DFT results

We ran r2SCAN+rVV10 on the reaction GeH3CH3(g) → GeH2CH3* + H* (dissociative adsorption) at the two atoms of one dimer (bare Si and bare Si) on otherwise Cl-terminated Si(001)-(2×1) (2.36 nm² cell) (remark: this method missed its lab check on barriers) and found that its activation barrier relative to the adsorbed state is 0.29 eV, its transition-state energy relative to the separated reactants is -0.54 eV and its activation energy of the reverse reaction is 2.12 eV.
When the etch step (*O)3SiCl + HF(g) + H2O(g) → (*O)3SiF + HCl(g) + H2O(g) (HF replacing Cl, with H2O as the proton's relay) on α-cristobalite SiO2(101) with 4.9 single silanols per nm² (1.63 nm² cell) is calculated with RPBE//r2SCAN+rVV10 (remark: r2SCAN+rVV10 missed its lab check on barriers), the activation barrier relative to the adsorbed reactants is 1.49 eV, the transition-state energy relative to the separated reactants is 0.74 eV and the ΔE_overall (maximum of later-state minus earlier-state energy, incl. desorption) is 1.49 eV.